First-principles data

Within transition-state theory on optB88-vdW//r²SCAN+rVV10, RuO4 adsorbed on W(110) with a (2×1) overlayer of 0.5 ML O in threefold hollow sites (A = 1.13 nm², P = 10 Pa) (remark: not checked against measurements; a bond of the adsorbed molecule is much longer than in the gas; includes a rearrangement of the surface) is found to have a log10 of the equilibrium fractional coverage by the intact molecule at 250 °C, ignoring reactions of 0.0.